{"formula": "Ag1 Cu3 Pb2 Te6", "sg": "P1, no. 1", "case": "uniaxial [001] strain of +3%, laterally clamped", "xc": "DFT (PBEsol)", "DOS within ~0.4 eV of EF [states/eV per atom]": 0.561, "energy relative to the unstrained structure [meV/atom]": 5.744, "uniaxial stress σ (positive in tension) [GPa]": 1.900}
{"formula": "Sb2 Ta1 Ti5", "sg": "P-4m2, no. 115", "xc": "r2SCAN meta-GGA", "lattice parameter a [Å]": 5.203, "cell length c [Å]": 5.246, "mass density [g/cm3]": 7.760, "mean NN distance [Å]": 2.672, "shortest Ti–neighbor distance in the first coordination shell [Å]": 2.585, "d_max from Ti to its first coordination shell [Å]": 3.298}
{"formula": "As4 S1 Sc4 Zn1", "sg": "R3m, no. 160", "case": "-1.5% strain applied along the [11-20] axis", "xc": "DFT (PBEsol)", "directionally averaged hole effective mass (harmonic mean) [mₑ]": 1.761, "energy relative to the unstrained structure [meV/atom]": 0.586, "uniaxial stress σ (positive in tension) [GPa]": -0.459}
{"formula": "Mg2AlBiO6", "sg": "R3", "case": "+1.6% biaxial strain in the (0001) plane", "xc": "r2SCAN meta-GGA", "volume [A^3/atom]": 10.8}
{"formula": "Ca1 Cl3 Rb1", "sg": "P4/mbm, no. 127", "xc": "HSE06 hybrid DFT", "calculated lowest direct band-gap energy E_dir [eV]": 6.668, "directionally averaged hole effective mass (harmonic mean) [mₑ]": 1.747}
{"formula": "Ag1 As2 In3 Te2", "sg": "P-4m2, no. 115", "case": "+1.5% shear deformation between [001] and [100]", "xc": "r2SCAN meta-GGA", "mean NN distance [Å]": 2.701, "shortest Te–neighbor distance in the first coordination shell [Å]": 2.767, "d_max from Te to its first coordination shell [Å]": 2.818}
{"formula": "As1 Bi1 Sc2", "sg": "P4/mmm, no. 123", "xc": "MACE-MPA-0 (machine-learned potential)", "E_form [eV/atom]": -0.92}
{"formula": "ordered SrSn0.75Si0.25", "sg": "Pmm2, no. 25", "case": "with the lattice vectors of Sr4Ga3Si", "xc": "DFT (PBEsol)", "DOS within ~0.2 eV of EF [states/eV per atom]": 0.488}